Simulation summary

With rVV10, we obtain for C₁₀H₁₆N₂O₂ [P-1] (1.5 GPa) a lowest optical phonon at the zone centre (negative if imaginary) of 84.83 cm⁻¹.

Calculations on Ir4ZnGa3 [P4/mmm] with GGA-PBEsol yield a formation energy of -0.40 eV per atom.

Calculations on In₃Ni₂ [P-3m1] (under uniaxial strain of +1.2% in the [0001] direction) with r²SCAN yield a density of states within about 0.2 eV of the Fermi level of 0.310 states/eV per atom and a uniaxial stress, positive in tension of 2.098 GPa.

With r2SCAN-L, we obtain for PdAg₃PtNb [P1] (remark: doubtful: it includes the strain energy of another functional's geometry) an energy relative to the Pm order of -0.662 meV/atom.

With GGA-PBEsol, we obtain for PbFeBa₂O₆ [Fm-3m] (remark: not the ground state) a volume of 13.7 Å³ per atom.

With rev-vdW-DF2, we obtain for ReWZr₂S₈ [Pmm2] a volume of 19.7 Å³ per atom.

With v2-sregTM, we obtain for ordered Hf₀.₈Zr₀.₂Mn [P4/mmm] (spin-restricted) a calculated band gap of 0.00 eV.

Calculations on ZrTe₅ [Cmcm] (under uniaxial strain of -0.75% in the [001] direction) with SCAN+rVV10 yield an energy relative to the unstrained cell of 0.415 meV/atom and a uniaxial stress, positive in tension of -0.520 GPa.

With SOGGA, we obtain for MnPd₅ [Cmmm] a net magnetic moment of 0.84 μB per atom.

Calculations on C₁₄H₁₀N₄O₄ [P-1] (0.5 GPa) with DD-r2SCANH yield a calculated band gap of 6.33 eV.

With DSH, we obtain for CBr₂Se₄ [Pna2₁] a calculated smallest direct gap of 3.101 eV.

With rVV10, we obtain for C₆H₄BrNO [P2₁] (4 GPa) a mean electron effective mass of 3.80 electron masses.

Calculations on Ag₂NiPd₉ [P4/mmm] ((001) in-plane biaxial strain of -3%) with r²SCAN (remark: doubtful) yield a volume of 14.7 Å³ per atom.

Calculations on ZnCd₂Ge₂O₇ [P-42₁m] with r²SCAN yield a hole mass (harmonic mean over directions) of 2.990 m_e.

With r²SCAN, we obtain for ordered Ga₀.₅Al₀.₅Sb₀.₆₂₅As₀.₃₇₅ [P3m1] (-2.25% equibiaxial strain in (11-20), other strain components zero) a mean distance to the nearest neighbour of 2.519 Å, a shortest distance from As to its first shell of neighbours of 2.429 Å and a longest distance from As to its first shell of neighbours of 2.520 Å.

With DD-RSH-CAM, we obtain for K2CdCl4 [C2/m] a calculated band gap of 6.96 eV.

With HSE06, we obtain for GaAl3P4 [Amm2] a lattice constant a of 3.867 Å, a lattice constant b of 7.733 Å, a lattice constant c of 10.94 Å, a density of 2.788 g/cm³ and a mean distance to the nearest neighbour of 2.367 Å.

Calculations on PbCdSn2TeSe3 [Pmmm] with LDA (remark: doubtful) yield a density of states within about 0.4 eV of the Fermi level of 0.110 states/eV per atom.

Calculations on ordered Cs₀.₅Rb₀.₅MgSb₀.₅P₀.₅ [P-3m1] with GGA-PBEsol yield a shear modulus (Hill average) of 15.43 GPa, a Young's modulus (Hill average) of 38.19 GPa, an elastic constant C11 of 64.50 GPa, an elastic constant C12 of 26.62 GPa and an elastic constant C13 of 8.20 GPa.

Calculations on CrPd2Ag [P4/mmm] (at 16 GPa) with OFR2 yield a volume of 13.8 Å³ per atom.

Calculations on ordered PtS₀.₂Se₀.₈Te [P3m1] with r2SCAN+D3(BJ) yield a formation energy of -0.41 eV per atom.

Calculations on HfCrPt6 [P4/mmm] with PBEsol+SOC yield a density of states within about 0.2 eV of the Fermi level of 0.950 states/eV per atom, a largest spin moment on one atom of 2.891 μB and a largest orbital moment on one atom, in size of 0.137 μB.

With HSE12, we obtain for Mo₁₅Ta [Pm-3m] (+1.5% equibiaxial strain in (001), other strain components zero) a density of states within about 0.4 eV of the Fermi level of 0.400 states/eV per atom and a mean in-plane stress, positive in tension of 9.719 GPa.

Calculations on Rh4Ir6NiRu [P-1] with HSE06 yield a calculated band gap of 0.00 eV.